Q: What does HSE06 give for a tin atom occupying an arsenic lattice site (Sn<sub>As</sub>) in zinc-blende GaAs [F-43m, no. 216] (net charge -1 e)?
A: The nearest-neighbor Sn–Ga distance (4 Ga atoms) is 2.52 Å and the longitudinal force constant Φ<sub>L</sub>(Sn–Ga) for the 4 Ga atoms nearest to Sn is 8.3 eV/Å².